DFT results

BaCaBe4N4 (P4/nbm); r²SCAN+rVV10; calculated bandgap 1.9 eV
PbMgSc2O5 (#63); HSE06; calculated bandgap 4.0 eV
Sr3CaSiI4 (#12); HSE06; calculated bandgap 0.9 eV
Na3Pd4Tl2 (#71); r²SCAN; calculated bandgap 0.0 eV
Cs2KYBr6 (#225); DD-r²SCANH with spin-orbit coupling; calculated bandgap 7.2 eV
CsCuBr2 (#15); an optimally tuned hybrid with spin-orbit coupling; calculated bandgap 4.9 eV
SmMnCoSiC (#38); r²SCAN (remark: 4f levels left out); calculated bandgap 0.0 eV
Rb2NaLaAs2 (#72); HSE06; calculated bandgap 1.6 eV
K2AgCuF6 (#225); HSE06; calculated bandgap 1.9 eV
Os3Ir (P63/mmc); GGA-PBE; calculated bandgap 0.0 eV [observed: Os3Ir (phase not stated): band gap = 0 eV (a metal, no gap)]
KNaMo6Se6 (#174); HSE06; calculated bandgap 0.0 eV
Ba2FeO3 (#71); HSE06; calculated bandgap 1.9 eV